Computed values

At the hybrid DFT (HSE06) level, the (11-20) face of O2 Sc1 Sn1 (R-3m) (9.6 Å film) (remark: doubtful: it includes the strain energy of another functional's geometry) shows a specific surface energy of 1.03 J/m^2. According to DFT (r2SCAN), the (100) face of TeO2 (tellurium dioxide) (Fdd2) (9.7 Å film) has a specific surface energy of 0.68 J/m^2.